Calculated properties

SevenNet-l3i5+D3(BJ) (machine-learned potential) predicts that Se₂Cl (C2/m) has a formation enthalpy of -0.2 eV/atom.